First-principles data

Ru4Al3B2 (P4/mmm), neutral Al vacancy (next to 4 Al, 2 B and 8 Ru), 36-atom cell
functional: LDA
density of states within about 0.4 eV of the Fermi level: 0.417 states/eV per atom

trigonal Al3 Ga1 N6 Sc2 (P3m1, trigonal), neutral scandium vacancy (site 1 of 2), 48-atom host supercell
functional: r2SCAN+D3(BJ)-ATM
remark: doubtful: the moment doesn't fit the electron count, so bands are partly filled on this k-mesh
net spin moment of the cell: 2.267 μB
largest spin moment on one atom: 0.274 μB

orthorhombic Cd1 O3 V1 (Pnma, orthorhombic), (100) surface, t_film = 7.1 Å
functional: PBEsol
surface energy: 0.6 J/m²

monoclinic Cs1 Se2 Te1 Tl1 (C2/m, monoclinic), (010) surface, t_film = 8.1 Å
functional: HSE06
electron affinity: 3.5 eV

cubic Fe1 Ga1 Rh1 Zr1 (F-43m, cubic)
functional: mBEEF
density of states within about 0.4 eV of the Fermi level: 0.170 states/eV per atom

A15 Cr3Ir
functional: LDA
density of states within about 0.4 eV of the Fermi level: 1.381 states/eV per atom

tetragonal Al3 Au1 Ni4 (P4/mmm, tetragonal), neutral gold vacancy, relative to the pure elements, supercell of 32 atoms
functional: MACE-MPA-0 (machine-learned potential)
defect formation energy: 1.6 eV

SnSb2Te4 (R-3m), Y substituting for Sb, 1 in 8
functional: revPBE0
calculated widest gap near the Fermi level: 1.304 eV
calculated gap between filled and empty levels: 1.304 eV

tetragonal Fe2 S2 Tl1 (I4/mmm, tetragonal)
functional: PBEsol
density of states within about 0.4 eV of the Fermi level: 0.440 states/eV per atom

orthorhombic ordered Ga0.8Al0.2As (Imm2, orthorhombic), (100) surface, t_film = 6.0 Å
functional: optB88-vdW
ionization potential: 5.2 eV

triclinic ordered Si0.25Ge0.75SSe (P1, triclinic)
functional: HSE06+D3
calculated band gap: 3.2 eV

Sc4RuZnGa2 (R-3m)
functional: HSE06
calculated band gap: 0.0 eV